Computed values

| compound | case | functional | remark | mean phonon-defect scattering rate from the force-constant change alone (2 THz) [ns⁻¹] | mean phonon-defect scattering rate from the force-constant change alone (3 THz) [ns⁻¹] | mean phonon-defect scattering rate from the force-constant change alone (4 THz) [ns⁻¹] | mean phonon-defect scattering rate from the force-constant change alone (6 THz) [ns⁻¹] | mean phonon-defect scattering rate from the force-constant change alone (8 THz) [ns⁻¹] | mean phonon-defect scattering rate from the force-constant change alone (12 THz) [ns⁻¹] |
|---|---|---|---|---|---|---|---|---|---|
| zinc-blende SiC | Cl interstitial, charge +1, no free-carrier scattering, 1e20 defects/cm³ | HSE06 (partly with r2SCAN force constants) + T-matrix and Boltzmann transport | the same calculation in r2SCAN missed its lab check on dopants that give free carriers; the defect's scattering is probably a little low; from a small supercell, whose images affect the defect strongly | 0.078 | 0.47 | 2.0 | 20 | 110 | 84 |